Task: estimate the PBEsol result for a neutral N interstitial in CaPtN (P42/mmc) (24-atom cell).
Answer: density of states within about 0.4 eV of the Fermi level 0.330 states/eV per atom

Q: What does HSE12 give for HBiSe2O6 (Cmc21, #36)?
A: The electron effective mass is 0.85 m_e.

Task: estimate the MACE-MPA-0 (machine-learned potential) result for the (110) AlYLaMg surface (F-43m, #216) (7.9 Å thick).
Answer: surface energy 0.84 J/m2

Q: What does LDA (VWN) give for the (001) MoW2 surface (Cmcm, #63) (4.5 Å thick) (remark: doubtful)?
A: The density of states within about 0.2 eV of the Fermi level is 0.957 states/eV per atom.

Task: estimate the PBEsol result for Zn2Mg2Hg2SSe5 (Cm, #8).
Answer: electron effective mass 0.09 m_e

Task: estimate the r²SCAN result for Sn_In in In2PdRh (P4/mmm, #123) (substituted fraction x = 1/16).
Answer: density of states within about 0.4 eV of the Fermi level 0.439 states/eV per atom

Q: What does r2SCAN+SOC give for PdIrSi2 (Pmc21, #26)?
A: The formation energy is -0.65 eV/atom.

Task: estimate the HSE12s result for the (100) Sc5SiTe4 surface (I4/m, #87) (13.6 Å thick) (remark: doubtful: it includes the strain energy of another functional's geometry).
Answer: surface energy 0.88 J/m2

Q: What does HSE06 give for the (010) CdSr2O3 surface (Immm, #71) (10.1 Å thick)?
A: The surface energy is 0.52 J/m2.

Task: estimate the PET-OMat-S (machine-learned potential) result for InV4C2As (P-6m2, #187).
Answer: volume 12.8 Å³/atom

Q: What does SevenNet-l3i5 (machine-learned potential) give for MnGe4Se5 (I4)?
A: The volume is 22.8 Å³/atom.

Q: What does optB88-vdW give for neutral Au_i in Zn6Au3Ca2 (P31m, #157) (33-atom supercell, referenced to the pure elements) (remark: doubtful: it includes the strain energy of another functional's geometry)?
A: The formation energy is 0.29 eV.

Task: estimate the LDA result for a neutral Hg vacancy in HgPbO3 (R-3) (40-atom cell).
Answer: net spin moment of the cell 2.074 μB and largest spin moment on one atom 0.158 μB

Task: estimate the HSE06 result for BiYIr4O12 (C2/m, #12) (remark: doubtful: the cell isn't fully relaxed).
Answer: density of states within about 0.4 eV of the Fermi level 0.160 states/eV per atom, spin polarisation near the Fermi level -83.59 %, largest spin moment on one atom 0.742 μB and energy of mixing from Ir2BiO6 and Ir2YO6 in the P-31m structure 1.478 meV/atom

Task: estimate the HSE12 result for the (100) Zn2LaMg2 surface (I4/mmm, #139) (8.6 Å thick).
Answer: work function 3.25 eV

Task: estimate the r²SCAN result for Ga5ZnSc (P4/mmm, #123).
Answer: density of states within about 0.4 eV of the Fermi level 0.330 states/eV per atom

Q: What does LDA give for neutral V_Mg (site 2 of 2) in ZnMgO2 (P-421m, #113) (32-atom supercell)?
A: The net spin moment of the cell is 2 μB and the largest spin moment on one atom is 0.469 μB.

Q: What does HSE06 give for Ga7P2As2Sb3 (P1)?
A: The theoretical widest gap near the Fermi level is 0.614 eV and the theoretical gap between filled and empty levels is 0.614 eV.

Q: What does r²SCAN give for the (110) Nb2LaO6 surface (C2/m, #12) (7.3 Å thick)?
A: The surface energy is 0.75 J/m2.

Q: What does HSE06 give for Mg_Ca in RuCaO4 (I41/amd, #141) (substituted fraction x = 1/6)?
A: The theoretical widest gap near the Fermi level is 2.300 eV, the theoretical gap between filled and empty levels is 2.300 eV, the net spin moment of the cell is 0.000 μB and the largest spin moment on one atom is 0.928 μB.

Task: estimate the HSE06 result for B_Si in Zn3Si3WO12 (R3, #146) (substituted fraction x = 1/6).
Answer: lattice constant a 10.96 Å, lattice constant c 7.393 Å, mean distance from the doped site to its 4 nearest neighbours 1.484 Å and change in volume per atom -1.110 %

Task: estimate the LDA result for Fe substituting for Ni (12-fold site) in TiNi5Si (P4/mmm) (1 in 20).
Answer: density of states within about 0.4 eV of the Fermi level 0.447 states/eV per atom

Task: estimate the r2SCAN+D3(BJ) result for Ti2Br3ClI2 (Pm, #6) (remark: doubtful: the cells may differ in a second way, such as a distortion that only some of them made, so their differences needn't come from the stated change).
Answer: theoretical band gap 0.18 eV

Task: estimate the r2SCANh result for Se_Br in anti-K2NiF4-type K4OBr2 (substituted fraction x = 1/10) (remark: doubtful: a hybrid seldom loses a moment, so this one has probably kept a false state from its start).
Answer: theoretical widest gap near the Fermi level 2.441 eV, theoretical gap between filled and empty levels 0.000 eV, net spin moment of the cell 0.000 μB and largest spin moment on one atom 0.179 μB

Q: What does rigid-ion Morse (force field) give for the (001) surface of Mg2GeSi2O8 (C2/m) (22.9 Å film)?
A: The surface energy is 1.82 J/m2.

Q: What does AM05 give for RuCoAl2 (P4/mmm)?
A: The theoretical band gap is 0.00 eV.

Q: What does r²SCAN give for neutral V_Al (site 3 of 4) in Al4Co2Ru3Nb (P4mm, #99) (40-atom supercell, referenced to the pure elements)?
A: The formation energy is 3.67 eV.

Task: estimate the PBEsol result for the (100) surface of PbCd4Te5 (Imm2) (9.2 Å film).
Answer: electron affinity 3.65 eV

Task: estimate the WC result for VTi3Te6 (R-3, #148).
Answer: density of states within about 0.4 eV of the Fermi level 0.738 states/eV per atom, spin polarisation near the Fermi level 27.57 % and largest spin moment on one atom 2.251 μB

Q: What does optB88-vdW give for IrKTeSe (C2/m, #12) (remark: doubtful: it includes the strain energy of another functional's geometry)?
A: The energy of mixing from KIrTe2 and KIrSe2 in the R-3m structure is 25.91 meV/atom.

Task: estimate the r2SCAN+rVV10 result for TiSi (Cmmm, #65).
Answer: density of states within about 0.2 eV of the Fermi level 0.511 states/eV per atom and mean Fermi velocity 4.614 10⁵ m/s

Task: estimate the WC result for Ti6Si2C (P-62m, #189) (remark: doubtful: it includes the strain energy of another functional's geometry).
Answer: energy of mixing from Ti2Si and Ti2C in the P-62m structure -73.95 meV/atom